Task: estimate the HSE06 hybrid DFT result for Cs2NaCeF6 (space group Fm-3m).
Answer: max. atomic moment 0.93 μ_B, magnetization 0.06 T and energy of the lowest non-ferromagnetic order relative to the ferromagnetic state 0.0 meV per magnetic atom

Task: estimate the r2SCAN meta-GGA result for NdCo2Ge2 (space group I4/mmm, tetragonal) (remark: 4f moments left out).
Answer: max. atomic moment 1.09 μ_B, magnetization 0.00 T, modulus of the electron spin polarization P(E_F) 0.0 % and energy of the lowest non-ferromagnetic order relative to the ferromagnetic state -63 meV per magnetic atom

Task: estimate the r²SCAN+rVV10 result for Cs2LiCeBr6 (space group Fm-3m, cubic) (remark: the magnetic order is undecided).
Answer: max. atomic moment 1.00 μ_B, magnetization 0.03 T and energy of the lowest non-ferromagnetic order relative to the ferromagnetic state 0.0 meV per magnetic atom

Task: estimate the r2SCAN meta-GGA result for Fe5NiAs6 (space group C2/m, monoclinic).
Answer: max. atomic moment 2.62 μ_B, magnetization 0.00 T, modulus of the electron spin polarization P(E_F) 0.0 % and energy of the lowest non-ferromagnetic order relative to the ferromagnetic state -88.6 meV per magnetic atom

Q: What does r2SCAN meta-GGA give for ZrTc2Sn (space group Fm-3m, cubic)?
A: The max. atomic moment is 0.84 μ_B, the magnetization is 0.29 T, the modulus of the electron spin polarization P(E_F) is 62 % and the energy of the lowest non-ferromagnetic order relative to the ferromagnetic state is 16 meV per magnetic atom.

Task: estimate the r2SCAN meta-GGA result for Ti2Fe2Sn (space group P4/mbm, tetragonal).
Answer: max. atomic moment 2.26 μ_B, magnetization 0.49 T, modulus of the electron spin polarization P(E_F) 3 % and energy of the lowest non-ferromagnetic order relative to the ferromagnetic state 12 meV per magnetic atom

Q: What does r2SCAN meta-GGA give for GdIr3Be2 (space group P6/mmm, hexagonal)?
A: The max. atomic moment is 7.08 μ_B, the magnetization is 0.94 T, the modulus of the electron spin polarization P(E_F) is 22 % and the energy of the lowest non-ferromagnetic order relative to the ferromagnetic state is 10 meV per magnetic atom.

Q: What does r²SCAN+U give for AcCrO3 (space group Pm-3m, cubic)?
A: The max. atomic moment is 2.36 μ_B, the magnetization is 0.00 T and the energy of the lowest non-ferromagnetic order relative to the ferromagnetic state is -113 meV per magnetic atom.

Task: estimate the r²SCAN+U result for Mn2RhO6 (space group C2/m, monoclinic).
Answer: max. atomic moment 2.66 μ_B, magnetization 0.64 T, modulus of the electron spin polarization P(E_F) 95 % and energy of the lowest non-ferromagnetic order relative to the ferromagnetic state 20 meV per magnetic atom

Task: estimate the r²SCAN+U result for Ni2FeO4 (space group C2/m).
Answer: max. atomic moment 3.91 μ_B, magnetization 0.65 T, modulus of the electron spin polarization P(E_F) 100 % and energy of the lowest non-ferromagnetic order relative to the ferromagnetic state -72 meV per magnetic atom

Task: estimate the r²SCAN+U result for Cr3F7 (space group C2/c, monoclinic).
Answer: max. atomic moment 3.06 μ_B, magnetization 0.00 T and energy of the lowest non-ferromagnetic order relative to the ferromagnetic state -9 meV per magnetic atom

Q: What does GGA-PBE give for orthorhombic gadolinium manganite?
A: The max. atomic moment is 6.77 μ_B, the magnetization is 0.59 T and the energy of the lowest non-ferromagnetic order relative to the ferromagnetic state is -29 meV per magnetic atom.